DFT results

| crystal | case | theory | remark | result |
|---|---|---|---|---|
| HfO2 (amorphous, 6.7 surface OH per nm²) | surface O atom (bonded to H and Hf, and to Ti of the adsorbate; 0.3 Å below the adsorbate-free surface's top heavy atom) beside intact adsorbed Ti(OMe)4, 0.84 nm⁻² coverage | r²SCAN ΔSCF on r²SCAN+rVV10 geometries | its lab check passed, but had no case like this; one small patch, and a learned potential made the glass; a bond of the surface opens | EB(O 1s) (adsorbate-free surface E_vac = 0, calibrated to one experimental line) 536.29 eV; binding energy offset of the oxygen 1s photoemission peak from the substrate's own peak 1.94 eV; O 1s initial-state shift vs. the substrate line 0.98 eV; ΔBE_final(O 1s) vs. substrate peak 0.96 eV |
| Si(100)-(2×1) with two Cl atoms per dimer, one at each end | O atom (in C4H12O4Ti; bonded to C and Ti; O-C 1.40 Å, O-Ti 1.81 Å; one of 2 alike) of reacted Ti(OMe)4 (turned into C4H12ClO4Ti (with Cl from the slab, on Si)), 0.85 nm⁻² coverage | r²SCAN ΔSCF on r²SCAN+rVV10 geometries | its lab check passed, but had no case like this; other products may be lower | EB(O 1s) (adsorbate-free surface E_vac = 0, calibrated to one experimental line) 536.50 eV |
| hydroxylated hexagonal La2O3(0001), with 10.0 OH per nm² | surface O atom (bonded to 5 La; 3.3 Å below the adsorbate-free surface's top heavy atom) beside reacted XeF2 (split into Xe (with no bond to the surface) and 2 × F (on La)), coverage 0.83 per nm² | HSE06 ΔSCF on r²SCAN+rVV10 geometries | its lab check passed, but had no case like this; one of several forms of this termination; the surface is metastable, as it has a lower form; other products may be lower; a little less sure, as it converged slowly | EB(O 1s) (adsorbate-free surface E_vac = 0, calibrated to one experimental line) 531.73 eV |
| H-terminated diamond(111) surface, one H atom per outermost C atom | O atom (in ClMoO2; bonded to Mo; one of 2 alike) of the adsorbed product of the step C-H* + MoO2Cl2 → C-MoO2Cl* + HCl, 1.14 nm⁻² coverage | HSE06 ΔSCF on r²SCAN+rVV10 geometries | its lab check passed, but had no case like this; the product may have lower forms; less sure, as electrons probably drifted into a level that the hole pulls down | EB(O 1s) (adsorbate-free surface E_vac = 0, calibrated to one experimental line) 535.11 eV |
| OH/H2O-terminated GaN(0001) (3:1, one adsorbate on each top Ga atom) | surface O atom (bonded to H and Ga, and to In of the adsorbate; donating an H bond to O; level with the adsorbate-free surface's top heavy atom; one of 2 alike) beside the adsorbed product of the step O-H* + InMe3 → O-InMe2* + CH4, 0.95 nm⁻² coverage | r²SCAN ΔSCF on r²SCAN+rVV10 geometries | its lab check passed, but had no case like this; the slab has an unscreened polarization field; the surface is metastable, as it has a lower form; the slab's own field lowers the top's lines by roughly 0.2 eV against the substrate's; the product may have lower forms | EB(O 1s) (adsorbate-free surface E_vac = 0, calibrated to one experimental line) 536.52 eV |
| α-cristobalite SiO2(101) slab with single (Q3) silanols at a coverage of 4.9 nm⁻² | surface O atom (bonded to Si, and to Zr of the adsorbate; level with the adsorbate-free surface's top heavy atom; one of 2 alike) beside the adsorbed product of the step O-H* + O-ZrCl3* → (O)2ZrCl2* + HCl (earlier: ZrCl4 binds at O-H and loses Cl as HCl), 0.61 nm⁻² coverage | HSE06 ΔSCF on r²SCAN+rVV10 geometries | its lab check passed, but had no case like this; the product may have lower forms | EB(O 1s) (adsorbate-free surface E_vac = 0, calibrated to one experimental line) 537.43 eV; binding energy offset of the oxygen 1s photoemission peak from the substrate's own peak -0.52 eV |
| amorphous Ta2O5 with 4.7 OH per nm² | surface O atom (bonded to 2 Ta; 2.0 Å below the adsorbate-free surface's top heavy atom) beside the adsorbed product of the step O-H* + O-AlEt2* → (O)2AlEt* + C2H6 (earlier: AlEt3 monomer binds at O-H and loses Et as C2H6), coverage 0.79 per nm² | HSE06 ΔSCF on r²SCAN+rVV10 geometries | its lab check passed, but had no case like this; one small patch, and a learned potential made the glass; the surface is metastable, as it has a lower form; the product may have lower forms | EB(O 1s) (adsorbate-free surface E_vac = 0, calibrated to one experimental line) 534.95 eV; binding energy offset of the oxygen 1s photoemission peak from the substrate's own peak -0.37 eV |
| ZrO2(-111) (monoclinic, hydroxylated, bridging OH at 4.5 nm⁻²) | O atom (bonded to C, and to Zr of the surface) of intact adsorbed dicobalt hexacarbonyl tert-butylacetylene, 0.75 nm⁻² coverage | HSE06 ΔSCF on r²SCAN+rVV10 geometries | its lab check passed, but had no case like this; at best metastable, as a reacted form is lower; less sure, as electrons probably drifted into a level that the hole pulls down | EB(O 1s) (adsorbate-free surface E_vac = 0, calibrated to one experimental line) 538.77 eV; binding energy offset of the oxygen 1s photoemission peak from the substrate's own peak 4.14 eV |